Simulation summary

## C$_{7}$Sc$_{5}$V$_{2}$ [Cmmm]
DFT-PBE results
magnetic moment per atom: 0.01 Bohr magnetons per atom

## As$_{2}$Ga$_{5}$P$_{2}$Sb [Cm], (001) plane strained biaxially by +2%, remaining dimensions unchanged
PET-OMAD-S+D3(BJ) (machine-learned potential) results
energy relative to the unstrained structure: 8.689 meV atom⁻¹
average in-plane stress (σ$_{xx}$ + σ$_{yy}$)/2 (tensile > 0): 3.042 GPa

## CdS$_{4}$Sc$_{2}$ [I-4]
PET-OMAD-S+D3(BJ) (machine-learned potential) results
ΔH$_{f}$: -1.38 eV atom⁻¹

## O$_{3}$ScY [R3c]
PW91 results
remark: doubtful
harmonic average of the effective mass of holes over crystal directions: 1.855 m0

## As$_{2}$CuIn$_{3}$Se$_{2}$ [P-4m2], under uniaxial strain of +3% in the [110] direction
PET-MAD-S 1.6 (machine-learned potential) results
energy relative to the unstrained structure: 2.938 meV atom⁻¹
uniaxial stress σ (positive in tension): 1.242 GPa

## MoW [Ama2], under uniaxial strain of -1.2% in the [010] direction
DFT-PBE results
remark: doubtful
N(E) within ~0.2 eV of E$_{F}$: 0.431 states/eV per atom

## AlB$_{3}$N$_{4}$ [P3m1]
GFN1-xTB (tight binding) results
conduction-band effective mass: 2.09 m0

## AuInSe$_{2}$ [P3m1]
PET-MAD-S 1.6 (machine-learned potential) results
stiffness matrix element C44: 4.66 GPa
Hill-averaged Poisson ratio: 0.390
v$_{L}$ (polycrystal): 2.883 km/s
speed of sound (shear waves, polycrystal): 1.224 km/s
Debye characteristic temperature from elastic data: 135.6 K